β-Ga₂O₃ in C2/m, Pb at the Ga position (Pb_Ga), charge 0, spin 1/2, on the Ga site with 6 O at a mean 2.00 Å, about Cs symmetry, nucleus: Pb with 6 O at 2.19 to 2.35 Å, part of the defect and with the most spin by DD-PBE0 on HSE06 geometries (remark: this charge is never the stable one; the isotropic part lacks core polarization) -> isotropic ²⁰⁷Pb hyperfine coupling a 40424 MHz, axial ²⁰⁷Pb hyperfine coupling b (A∥ = a + 2b) -11.8 MHz